Simulation summary

the reaction NiCl2* + H* → NiCl* + HCl* on the Ni/Si-terminated NiSi(111) surface was studied in harmonic transition-state theory on RPBE//rev-vdW-DF2 (remark: the saddle is only one stage's, and another may be higher; a lower minimum lies just before the saddle; DFT didn't follow the whole path), where its log₁₀(k1/s⁻¹), forward step, per site with θ = 1 for each adsorbed reactant, T = 200 °C equals 2.6, its log₁₀(k1/s⁻¹), forward step, per site with θ = 1 for each adsorbed reactant, T = 300 °C equals 4.4 and its log₁₀(k1/s⁻¹), forward step, per site with θ = 1 for each adsorbed reactant, T = 400 °C equals 5.8.
RhO(CH2CHCH2)* → RhO* + CH2CHCH2* on Rh(211) was studied in optB88-vdW//rev-vdW-DF2 (remark: this method puts whole depositions too far uphill), where its reaction energy for separately adsorbed reactants and products equals -0.51 eV.
the gas-phase dissociation ZrF2Cl2⁺ → ZrFCl2 + F⁺ was studied in ωB97M-V//ωB97X-D3(BJ) (remark: not checked against measurements), where its dissociation energy at 0 K equals 12.58 eV.
Within DD-RSH-CAM, a substitutional vanadium impurity at the Zr site in tetragonal zirconia is found to have a nearest-neighbour V–O distance, charge state -2 of 2.11 angstrom, an off-centre displacement of the V atom at charge -2 of 0.29 angstrom, a nearest-neighbour V–O distance, charge state -3 of 2.04 angstrom and an off-centre displacement of the V atom at charge -3 of 0.28 angstrom.
Within rev-vdW-DF2//r²SCAN+rVV10, the reaction SiH3Cl → SiH3* + Cl* (opening one of the surface's Si-O bonds) on amorphous SiO2 after drying, with exposed, strained Si and a free OH coverage of 1.4 per nm² (A = 1.45 nm² per cell) (remark: r2SCAN+rVV10 missed its lab check on barriers; an unconfirmed saddle; one patch of a glass that a learned potential made; the slab has a lower form) is found to have an activation barrier from the adsorbed state of 0.31 eV and a TS energy relative to separated reactants of -0.11 eV.
Within PBEsol + harmonic transition-state theory on rescaled r²SCAN geometries and vibrations, diffusion of interstitial F in trinickel silicide (Pm-3m) (F2 atmosphere at 1 bar, treated as a dilute solid solution with no compound precipitation) (remark: not checked against measurements) is found to have a log₁₀ of the permeability Φ (atoms m⁻¹ s⁻¹) at 100 °C of -20.9, a log₁₀ of the permeability Φ (atoms m⁻¹ s⁻¹) at 400 °C of -3.3 and a log₁₀ of the permeability Φ (atoms m⁻¹ s⁻¹) at 800 °C of 5.0.
cyclo[C(CH)CHCHCHCH]* → cyclo[C(C)CHCHCHCH]* + H* on Ir(111) was studied in optB88-vdW//rev-vdW-DF2 (remark: not checked against measurements), where its reaction energy for separately adsorbed reactants and products equals 0.08 eV.
A Si atom (bonded to 3 Si at 2.35 to 2.39 Å; 0.0 Å from the defect's centre; 0.3 Å into the Si from the Si/SiO2 interface at the channel's upper face) at a Si dangling bond (backed by three Si) (charge -1; 0.3 Å into the Si from the Si/SiO2 interface at the channel's upper face) in a stack of Al-doped HfO2/SiO2 gate stack on Si(001) was studied in r²SCAN ΔSCF on HSE06 geometries (remark: atoms' shifts narrowly missed their lab check; one small model of the interface; the frozen core made Si's shifts 12% too large in test molecules), where its Si 2p CLS vs. the average BE inside defect-free Si equals -1.49 eV.
wurtzite AlN with Gd on 8.33% of the cation sites ((0001) film at 0% biaxial strain, one quasi-random Al44Gd4N48 cell, lowest unconstrained path found for polarization reversal in 48 formula units) was studied in r²SCAN+rVV10 (remark: 4f levels left out), where its transition-state volume per cation equals 22.13 Å^3, its c/a at the transition state equals 1.606 and its theoretical band-gap energy (at the transition state) equals 3.63 eV.
Within r²SCAN+rVV10//rev-vdW-DF2, solid Ir(C5Me5)(cod) (molecular crystal, space group P21/c, 4 formula units per primitive cell, hypothetical packing copied from the Co analogue) (remark: the same calculation in rev-vdW-DF2 missed its lab check on differences between like compounds) is found to have a sublimation energy excluding zero-point and thermal contributions of 117.8 kJ mol⁻¹ and a molar enthalpy of sublimation at T = 298 K, taken as the electronic sublimation energy minus 2RT of 112.9 kJ mol⁻¹.
Within PBE0-D3(BJ), the gas-phase reaction WO2(NMe2)2 → WO2(NMe2) + NMe2 is found to have a W-N bond length to the leaving ligand in the reactant of 1.936 angstrom, a total WMBO to the leaving ligand of 0.94, a relaxed bond force constant k_relaxed for the bond that dissociates of 415 N/m, a QTAIM charge of the leaving ligand in the reactant of -0.42 e and a ΔE_elec for dissociation into unrelaxed fragments of 392 kJ mol⁻¹.
A surface Al atom (bonded to 3 N, and to Cl of the adsorbate; level with the adsorbate-free surface's top heavy atom; Al-N 1.79 to 1.90 Å, Al-adsorbate Cl 2.32 Å; one of 2 alike) beside intact adsorbed TiCl4 on pristine AlN (10-10) facet (coverage = 1.08/nm2) was studied in PBEsol ΔSCF on r²SCAN+rVV10 geometries (remark: its lab check passed, but had no case like this; partly dissociated, with a bond stretched by over 18%; its calibration, in a metal, may not carry over), where its Al 2p3/2 XPS binding energy referred to the vacuum level of the surface before adsorption and calibrated to a single measured peak equals 77.92 eV.